{"compound": "La2MgZrO6", "space_group": "P21/c", "method": "HSE", "theoretical Eg [eV]": 6.0}
{"compound": "HgCd3", "space_group": "P63/mmc", "method": "r²SCAN", "formation energy per atom [eV/atom]": 0.0, "experiment": "HgCd3 (phase not stated): formation enthalpy -6.52 kJ/mol"}
{"compound": "cubic PtBiS", "space_group": "P213", "method": "r²SCAN", "formation energy per atom [eV/atom]": -0.4}
{"compound": "double perovskite NbScCa2O6", "method": "r2SCANh, of the electrons alone, at long wavelengths", "double refraction": 0.018, "optical index n": 2.070}
{"compound": "tetragonal PtRb3O4", "space_group": "I4/mmm", "method": "r²SCAN", "cell volume per atom [Å³/atom]": 20}
{"compound": "tetragonal CrFeTeO6", "space_group": "P42nm", "method": "r2SCAN+U, Reuss's bound at 300 K", "B_Reuss at room temperature at the r2SCAN+U level [GPa]": 201.6}
{"compound": "Mn2VO5", "space_group": "C2/c", "method": "Meep, on r2SCAN+U with the gap of HSE06", "WGP extinction ratio at 365 nm [dB]": 5.2, "wire-grid polarizer transmittance at 365 nm [%]": 86}
{"compound": "orthorhombic InLa2Si2", "space_group": "Pbam", "method": "phonons alone in r2SCAN, at 300 K", "electron mean free path λ at room temperature (r2SCAN, with any SOC correction) [nm]": 6.2, "intrinsic (phonon-limited) resistivity ρ at room temperature [μΩ-cm]": 58.78}
{"compound": "triclinic Au2CuPO4", "space_group": "P1", "method": "HSE", "theoretical lowest direct bandgap [eV]": 1.77, "theoretical band-gap energy (incl. SOC) [eV]": 1.40, "ρ [g/cm^3]": 7.57, "decomposition energy (negative if stable) [meV/atom]": 266}
{"compound": "(110) monoclinic Ru3Sr2O8 surface", "space_group": "C2/m", "method": "r²SCAN", "γ_surf [J/m^2]": 1.0}
{"compound": "orthorhombic SnZnCu2Se2S2", "space_group": "Fmm2", "method": "r²SCAN", "incompressibility [GPa]": 70}
{"compound": "(11-20) hexagonal AlPtV surface", "space_group": "P63/mmc", "method": "r²SCAN", "vacuum work function [eV]": 4.7}
{"compound": "(0001) rhombohedral Ga3LiCs2F12 surface", "space_group": "R-3m", "method": "r²SCAN", "ionization potential (IP) [eV]": 6.9}
{"compound": "MgGeP2", "space_group": "I-42d", "method": "r²SCAN", "mean linear thermal expansion coefficient at room temperature within the full quasi-harmonic approximation (r2SCAN) [ppm/°C]": 4.8, "proportion of the positive part of the thermal expansion coefficient α at room temperature cancelled by phonons with Grüneisen parameter γ < 0, from the r2SCAN functional [%]": 23, "lowest linear thermal expansion coefficient in any direction at room temperature (r2SCAN) [ppm/°C]": 0.3, "maximum coefficient of linear thermal expansion in any direction at room temperature (r2SCAN) [ppm/°C]": 6.9}
{"compound": "tetragonal ZnMg3Te4", "space_group": "I-42m", "method": "evGW0", "theoretical Eg [eV]": 3.8}
{"compound": "tetragonal Be2ZnHgSe4", "space_group": "I-42m", "method": "r2SCAN+rVV10", "ρ [g/cm^3]": 5.93, "decomposition energy (negative if stable) [meV/atom]": 60, "atomisation energy per atom [eV/atom]": 3.31}
{"compound": "CsPbPS4", "space_group": "Pnma", "method": "BSE on r2SCAN", "phosphorus K-edge XANES linear dichroic signal [Mb]": 0.33, "Bethe-Salpeter exciton binding energy Eb of the first P 1s absorption peak [eV]": 0.8}
{"compound": "monoclinic NbLa2KO6", "space_group": "P21/c", "method": "HSE", "cell volume per atom [Å³/atom]": 16}
{"compound": "PbCd6O8", "space_group": "Fm-3m", "system": "(210) surface", "method": "r²SCAN", "γ_surf [J/m^2]": 1.0}
{"compound": "orthorhombic Al9Pt3Ca2", "space_group": "Cmcm", "method": "r²SCAN", "formation energy per atom [eV/atom]": -0.9}
{"compound": "orthorhombic BeMgTe2", "space_group": "Pna21", "method": "r²SCAN", "formation energy per atom [eV/atom]": -0.7}
{"compound": "monoclinic VNaO2F2", "space_group": "P2/c", "method": "r²SCAN", "formation energy per atom [eV/atom]": -2.8}
{"compound": "orthorhombic CdMgSeS", "space_group": "Pca21", "method": "G₀W₀@r2SCAN (with r2SCAN's spin-orbit coupling added)", "theoretical Eg^dir (G0W0+SOC) [eV]": 3.22, "theoretical energy difference between the lowest direct and fundamental quasiparticle gaps (G₀W₀ including spin–orbit coupling) [eV]": 0.01}
{"compound": "tetragonal barium trisulfide (BaS3)", "space_group": "P-421m", "system": "(111) surface", "method": "r2SCAN+rVV10", "γ_surf [J/m^2]": 0.5}
{"compound": "orthorhombic SnLi4Se4", "space_group": "Pnma", "method": "r2SCAN, of the electrons alone, at long wavelengths", "double refraction": 0.190, "optical index n": 2.203}
{"compound": "AgIn2PS2", "space_group": "I-4m2", "method": "HSE", "theoretical lowest direct bandgap [eV]": 1.19}
{"compound": "Y3GaTe2", "space_group": "Immm", "method": "r²SCAN", "magnetization M [μ_B/atom]": 0.0}
{"compound": "calcium-ferrite-type SnFeNaO4", "system": "temperature: 300", "method": "Boltzmann equation in r2SCAN+U", "remark": "without scattering by spins", "average lattice thermal conductivity at room temperature from the Boltzmann transport equation with r2SCAN+U [W m⁻¹ K⁻¹]": 6.64, "lattice thermal conductivity κl along the lowest-conductivity direction, calculated with r²SCAN+U at room temperature [W m⁻¹ K⁻¹]": 3.57, "ratio of the largest to the smallest principal lattice thermal conductivity at room temperature in r2SCAN with a Hubbard U correction": 3.22}
{"compound": "triclinic SbSiSe", "space_group": "P-1", "method": "r2SCAN+rVV10", "ρ [g/cm^3]": 4.48, "decomposition energy (negative if stable) [meV/atom]": 111, "atomisation energy per atom [eV/atom]": 3.58}
{"compound": "rhombohedral cuprous ferrite", "method": "r2SCAN+U, with PBEsol+U's ε∞", "static εr": 17}
{"compound": "monoclinic GaZnAgS3", "space_group": "Cm", "method": "strained cells' levels (r2SCAN, without spin-orbit coupling)", "electron deformation potential [eV]": 5.9}
{"compound": "In2Si2O7", "space_group": "P21/c", "method": "DD-r2SCANH with spin-orbit coupling", "smallest vertical gap relative to the band gap Eg, both from DD-r2SCANH [eV]": 0.13}